DFT results

Ga7AlS8 (space group P3m1), +1% isotropic strain within the (0001) plane / r²SCAN+D3(BJ) / electron effective mass 0.64 m_0
CuBS2 (space group I-42d) / DFT (PBEsol) / electron effective mass 0.44 m_0
yttrium fluoroselenide (space group C2/m) / rev-vdW-DF2 / electron effective mass 0.70 m_0
Zn3Ga2Se6 (space group R3), -1% isotropic strain within the (10-10) plane / DFT (PBEsol) / electron effective mass 0.13 m_0
Mg2SnO4 (space group C2/m) / MVS / electron effective mass 0.33 m_0
Ga3Al2P4Sb (space group Imm2), +3% biaxial strain in the (001) plane / DFT (PBEsol) / electron effective mass 0.18 m_0
Li2ZnGeS4 (space group Pmn21) / DFT (PBEsol) / electron effective mass 0.30 m_0
ZnSnAsP (space group I2_12_12_1), uniaxial strain ∥ [100]: +1.2% / GLLB-SC / electron effective mass 0.05 m_0